Calculated properties

Calculations on LuAlO3 in Imma with HSE06 yield a theoretical band gap of 6.29 eV.

With mBEEF, we obtain for ordered CdS0.8Se0.2 in R3m a theoretical band gap of 1.44 eV.

With PBEsol, we obtain for Cs4PI in R-3m a theoretical band gap of 0.00 eV.

Calculations on CsInSe in C2/m with AM05 yield a theoretical band gap of 1.01 eV.